Computed values

[r²SCAN+rVV10] MoCl5 on an otherwise clean Pd(111) surface, molecularly adsorbed at 0.95 per nm²: shortest bond from adsorbate Mo to surface Pd = 2.68 Å, shortest bond from adsorbate Cl to surface Pd = 2.38 Å, largest change in Mo-Cl bond length on adsorption = 0.248 Å